Simulation summary

Compound	System	Method	Hirshfeld charge of the hafnium atom [e]	Hirshfeld group charge q(silyl) [e]	Hirshfeld charge on each NMe2 ligand [e]
gaseous Hf(SiH3)(NMe2)3	name: tris(dimethylamido)(silyl)hafnium	ωB97X-D3(BJ)	0.59	-0.26	-0.11